Calculated properties

At the DFT-PBE level, trigonal LaYSc2O6 in P-3m1, no. 164 (m/n superlattice, m = 1, n = 1) shows an electron effective mass m* of 0.98 m₀.
According to DFT-PBE, tetragonal ordered Al0.5Ga0.5P in P-4m2, no. 115 (m/n superlattice, m = 1, n = 1) (remark: doubtful) has an electron effective mass m* of 0.43 m₀.
According to PET-MAD-S 1.6 (machine-learned potential), monoclinic ordered Mg0.5Zn0.5S0.5Se0.25Te0.25 in Pm, no. 6 (m/n superlattice, m = 1, n = 1) has a K0 of 55 GPa.
At the PBE+D3(BJ) level, rhombohedral ordered In0.5Al0.25Ga0.25Sb in R3m, no. 160 (m/n superlattice, m = 1, n = 1) shows a formation energy from the elements of -0.06 eV per atom.